Computed values

ferroelectric LiTaO3 [R3c], Cd on Ta's site by HSE06 (remark: this charge state isn't settled) → nearest-neighbor Cd-O distance (charge state -3) 2.15 angstrom, displacement of Cd from the lattice site in charge state -3 0.06 angstrom